{"compound": "α-cristobalite SiO2(101) with 4.9 single silanols per nm²", "system": "band of the Hf-N stretch of NH2 bonded to Hf (mixed with the motion of the slab's own bonds; one mode per cell) at the reacting site after the step O-HfCl3* + NH3 → O-HfCl2(NH2)* + HCl (earlier: HfCl4 binds at O-H and loses Cl as HCl), 1.6 nm² cell", "method": "PBEsol", "remark": "another conformer than in r2SCAN+rVV10; the product may have lower forms", "mean length of the bonds involved in the stretch [angstrom]": 2.063}
{"compound": "β-Si3N4(0001) functionalized with NH2 at 6.0/nm² and NH at 6.0/nm²", "system": "band of the antisymmetric Si-N stretch of N bonded to Hf and two Si (one mode per cell) at the reacting site after the step N-H* + N-HfCl3* → (N)2HfCl2* + HCl (earlier: HfCl4 binds at N-H and loses Cl as HCl), cell area 1.5 nm²", "method": "rev-vdW-DF2", "remark": "the product may have lower forms", "mean length of the bonds involved in the stretch [angstrom]": 1.695}